## AgSrTe3V (P2_1/m, monoclinic)
PBEsol+DMFT results
calculated band gap: 0.00 eV

## CGaV2 (P6_3/mmc, hexagonal), substitutional lithium on the vanadium site (Li(V)), site fraction 1/16
r2SCAN+rVV10 results
density of states within about 0.4 eV of the Fermi level: 0.525 states/eV per atom

## S4Sc5Se (R-3m, rhombohedral), substitutional chlorine on the selenium site (ClSe), site fraction 1/4
BLYP results
density of states within about 0.4 eV of the Fermi level: 0.575 states/eV per atom

## Ba2Pt3 (Cmce, orthorhombic)
r2SCAN+D3(BJ) results
formation energy: -0.88 eV/atom

## pyrochlore Ge2In2O7, substitutional tellurium on the oxygen site (TeO) (2-fold site), site fraction 1/28
optB88-vdW results
remark: doubtful: it includes the strain energy of another functional's geometry
substitution energy: 7.55 eV

## Al3MoRu4(100) surface (I4/mmm, tetragonal), 10.6 Å thick
r2SCAN+SOC results
calculated band gap: 0.00 eV

## Fe7Ni (R-3m), neutral Fe vacancy (site 4 of 4), 32-atom cell, Fe-rich
DFT-r2SCAN results
remark: doubtful: it includes the strain energy of another functional's geometry
formation energy: 1.94 eV

## MgCu2TiS4 (I-4)
RS-DDH results
calculated band gap: 1.80 eV